compound & symmetry & case & theory & remark & result \\
\hline
gaseous Ru(iPrCp)⁻ & - & triplet, anion of: (isopropylcyclopentadienyl)ruthenium & ωB97X-D3(BJ) & a ground state's spin is unsure & shortest Ru-C distance (center to ligand) 2.095 Å; longest Ru-C distance (center to ligand) 2.184 Å \\
atomic Cu adsorbed on Al-terminated θ-CuAl2(001) & - & - & RPBE//rev-vdW-DF2 & the same calculation in rev-vdW-DF2 missed its lab check; the surface itself rearranges & formation energy (against Cu(s)) 0.32 eV \\
aluminium nitride (AlN) & - & Co at the Al position (CoAl) & DD-RSH-CAM & less sure for a partly filled d or f shell; this method missed its lab check & transition level above valence band (+1/0) 0.60 eV; transition level below conduction band (+1/0) 5.80 eV; transition level above valence band (0/-1) 2.51 eV; transition level below conduction band (0/-1) 3.89 eV \\
the aqueous cleavage of the B-O bond of [B(OH)2F-OSiH3]⁻ (a cluster model of borosilicate glass) by H3PO4 & - & 3 further explicit waters, etchant at 1 mol/L, dissociative path & r2SCAN-D4/SMD//B3LYP-D4 & this method missed its lab check & Gibbs energy barrier at 25 °C (largest rise from the reactants or any minimum reached first) 34.2 kJ/mol; log10 of the Eyring rate per bond in s⁻¹ (25 °C, 1 mol/L of etchant) 6.8 \\
amorphous InGaZnO4 (cooled at 270 K/ps) & - & In atom (bonded to 5 O; 3.58 Å from the defect) at interstitial H (charge +1; as a hydroxyl; nearest metals In at 2.7 Å, Zn at 2.8 Å, In at 2.8 Å, In at 3.1 Å and In at 3.1 Å) & HSE06 on r2SCAN geometries & such values missed their lab check, which had only other elements; a learned potential made the glass; includes a lasting rearrangement of the glass; the sign means little, as η is near 1 & quadrupole coupling C_Q of ¹¹⁵In 289 MHz \\
α-quartz SiO2 & P3221 & Sn on Si's site next to a vacancy of O, charge +1, spin 1/2, about C1 symmetry, nucleus: Si with 4 O at 1.60 to 1.62 Å, 3.29 Å from the atom with the most spin & PBEsol on HSE06 geometries & this charge is never the stable one & net spin on the atom (in its Voronoi cell) 0.006 electrons \\
fourth transition state in the aqueous cleavage of the Ge-O bond of Ge(OH)F2-OGe(OH)3 (a cluster model of GeO2) by HCl & - & 3 further explicit waters, etchant at 1 mol/L, its parts already together, associative path; at this point: Ge-O breaks & B3LYP-D4/C-PCM & - & Ge-O distance (bond to the leaving group) 3.243 Å; magnitude of the imaginary frequency 39 cm-1 \\
OH- and H-passivated Si(100)-2×1 (one of each per dimer, OH lining one side of the row and H the other) & - & Hf atom (bonded to 4 F, and to 2 O of the surface) of intact adsorbed HfF4, coverage 0.85 per nm² & r2SCAN on r2SCAN+rVV10 geometries & - & Bader charge of Hf (ground state) 2.74 e \\
amorphous In-Ga-Zn oxide (In:Ga:Zn = 5:1:6) & - & Zn atom (neighbours O at 1.98, 2.02 and 2.05 Å; H at 1.89 Å; nearest metal Zn at 2.82 Å; 1.89 Å from the defect) at an O vacancy holding two H (charge +1; as two H on metals; the missing O was bonded to 4 Zn; nearest metals Zn at 1.8 Å, Zn at 1.9 Å, Zn at 1.9 Å, Zn at 2.1 Å and Ga at 3.5 Å) & r²SCAN & a learned potential made the glass; the structure isn't a minimum in HSE06; the isotropic part lacks core polarization; this form is never the stable one in HSE06 & isotropic ⁶⁷Zn hyperfine coupling -9.9 MHz; principal ⁶⁷Zn hyperfine value (smallest in size) -2.0 MHz; principal ⁶⁷Zn hyperfine value (middle in size) -13.0 MHz; principal ⁶⁷Zn hyperfine value (largest in size) -14.7 MHz \\
a-Al$_{2}$O$_{3}$/a-InGaZn$_{4}$O$_{7}$ stack & - & O vacancy with added 2 H (charge +4; 1.6 Å into the amorphous Al2O3 from the interface; nearest its centre are O at 1.3 Å, H at 1.4 Å and O at 1.8 Å) in a stack & PBEsol on HSE06 geometries & atoms' shifts narrowly missed their lab check; one small model of the interface; includes a wider rearrangement of the stack; atoms move off their sites; the passivant doesn't stay bonded at the defect & initial-state Zn 2p binding-energy shift caused by the defect (one atom 3.3 Å from the defect's centre) 1.24 eV; initial-state O 1s binding-energy shift caused by the defect (one atom 3.4 Å from the defect's centre) 1.19 eV; initial-state Zn 2p binding-energy shift caused by the defect (one atom 3.5 Å from the defect's centre) 1.90 eV; initial-state Al 2p binding-energy shift caused by the defect (one atom 3.6 Å from the defect's centre) 1.18 eV; initial-state O 1s binding-energy shift caused by the defect (one atom 3.8 Å from the defect's centre) 0.73 eV; initial-state O 1s binding-energy shift caused by the defect (one atom 3.9 Å from the defect's centre) 1.77 eV \\
cobalt disilicide (CoSi$_{2}$) & Fm-3m & (311) slab, fluorite-type structure, 16.0 Å slab, relaxed in the 1×1 cell, cut between atomic planes 0.40 Å apart, with Co outermost on one side and Si on the other, on the side cut with Co outermost, for the Si atom 0.45 Å below the outermost atom & r²SCAN & may be of another magnetic state; r2SCAN probably overstates the clean faces' magnetism & outward displacement from the bulk site 0.38 Å; lateral displacement from the bulk site 0.09 Å; Bader charge 0.19 e; shortest Si-Co distance 2.437 Å \\
magnesium solute at the Σ5 (310)[001] coincidence-site-lattice symmetric tilt boundary in bcc molybdenum & - & substituting for Mo 1.2 Å from the boundary plane, one solute atom per 0.78 nm² & r²SCAN & this method missed its lab check & segregation energy from a substitutional site in bulk Mo (negative if bound) -0.16 eV \\
Ca$_{2}$Pd$_{2}$Cd & Immm & r2SCAN structure, axes a < b < c & r2SCAN+SOC + Boltzmann transport with a constant mean free path & not checked against measurements & transverse orbital magnetoresistance Δρ/ρ (averaged over three axes, with field times mean free path at 100 T nm) 1.3 %; transverse orbital magnetoresistance Δρ/ρ (averaged over three axes, with field times mean free path at 1000 T nm) 32 %; longitudinal orbital magnetoresistance Δρ/ρ (averaged over three axes, with field times mean free path at 100 T nm) 0.59 %; longitudinal orbital magnetoresistance Δρ/ρ (averaged over three axes, with field times mean free path at 1000 T nm) 12 % \\
amorphous In-Ga-Zn oxide (In:Ga:Zn = 2:3:1) & - & Zn atom (bonded to 4 O at 1.86 to 2.08 Å), defect-free, quenched sample 2 & r²SCAN & such values missed their lab check; a learned potential made the glass & quadrupole coupling C_Q of ⁶⁷Zn -28.8 MHz; field-gradient asymmetry η 0.66 \\
F occupying the oxygen site in amorphous 3:1:1 In-Ga-Zn oxide & - & at an O site originally bonded to Ga at 1.83 Å, In at 2.07 Å, In at 2.20 Å & DD-PBE0 & a learned potential made the glass; not checked against measurements; one site in one model & reaction energy of filling the O vacancy (negative if favourable) (from ½F2, charge 0 when empty and +1 when filled, Fermi level at the conduction band minimum) -3.58 eV; reaction energy of filling the O vacancy (negative if favourable) (from ½F2, charge +2 when empty and +1 when filled, Fermi level at the conduction band minimum) -4.41 eV \\
individual Ir ad-atom on Ir(111) whose topmost layer has one in four atoms replaced by Co & - & - & GGA-PBEsol & the same calculation in r2SCAN+rVV10 missed its lab check on metal adatoms; the added element's arrangement is assumed & adsorption energy from the free atom (negative if bound) -6.463 eV \\
bare Ru(0001) surface & - & Al atom (bonded to 3 N, and to 3 Ru of the surface) of intact adsorbed Al(NMe2)3, coverage 0.99 per nm² & RPBE ΔSCF on r2SCAN+rVV10 geometries & its lab check passed, but had no case like this; its calibration, in a metal, may not carry over & core-level Al 2p3/2 binding energy (from the Fermi level, calibrated to one measured line) 73.36 eV \\
SiCl4 adsorbed on chlorinated α-Al2O3(0001), with 5.1 terminal Cl and 5.1 bridging OH per nm² & - & coverage 0.73 per nm², intact & RPBE-D3//r2SCAN+rVV10 & not checked against measurements & adsorption energy (negative if bound) -0.24 eV \\
a-InGaZnO (In:Ga:Zn = 1:4:1) & - & Ga atom (bonded to 5 O; 2.56 Å from the defect) at interstitial H (charge -1; as a hydroxyl; nearest metals Ga at 2.6 Å, In at 2.7 Å, In at 2.8 Å, In at 2.9 Å and Zn at 2.9 Å) & LAK on r2SCAN geometries & such values missed their lab check; a learned potential made the glass; metals trap two of the electrons, and in HSE06 such forms are almost never as stable as charge +1; includes a lasting rearrangement of the glass & quadrupole coupling C_Q of ⁷¹Ga -8.3 MHz \\
Rh(CH$_{2}$CHCH$_{2}$)(CO)$_{2}$ + SiH$_{2}$Cl$_{2}$ → Rh(CH$_{2}$CHCH$_{2}$)(SiH$_{2}$Cl)Cl(CO)$_{2}$ (gas phase, oxidative addition) & - & - & PBE0-D3(BJ)//ωB97X-D3(BJ) & the same calculation in ωB97M-V missed its lab check on transition metals' reaction enthalpies; a species has a lower, rearranged form & reaction enthalpy at 298 K 19.8 kJ/mol \\
SiH$_{2}$F* → SiH$_{2}$* + F* on the Si-terminated NiSi$_{2}$(111) surface & - & - & harmonic transition-state theory on r2SCAN+rVV10//rev-vdW-DF2 & the same calculation in rev-vdW-DF2 missed its lab check on barriers & log10 of the forward rate constant in s⁻¹ (200 °C) 2.8; log10 of the forward rate constant in s⁻¹ (300 °C) 4.4; log10 of the forward rate constant in s⁻¹ (400 °C) 5.6; log10 of the backward rate constant in s⁻¹ (300 °C, per site at unit coverages) 3.3 \\
gas-phase dissociative ionization e⁻ + iPrNH2 → CH3CHNH2⁺ + CH3 + 2 e⁻ & - & parent molecule: isopropylamine & PBE0-D3(BJ)//ωB97X-D3(BJ) & - & thermochemical threshold energy at 0 K 9.09 eV \\
a-InGaZnO (In:Ga:Zn = 1:1:2) & - & O atom (bonded to 3 Ga; to 1 In and 3 Ga without the defect; 3.42 Å from the defect) at interstitial H (charge -1; as H on metal; nearest metals Zn at 1.7 Å, Zn at 1.7 Å, Ga at 2.5 Å, Zn at 3.0 Å and Ga at 3.2 Å) & r²SCAN & such values missed their lab check; a learned potential made the glass; usually not the lowest form at this charge & quadrupole coupling C_Q of ¹⁷O -3.49 MHz; field-gradient asymmetry η 0.72 \\
4H-carborundum & - & vacancy–Se defect pair (VSi–SeSi), in the lowest form on its migration path & HSE06 & a rival form or path lies close; not checked against measurements & relaxation volume (charge +1, Fermi level at the valence band top) -5.8 Å³; relaxation volume (charge +1, Fermi level at the conduction band bottom) -5.4 Å³ \\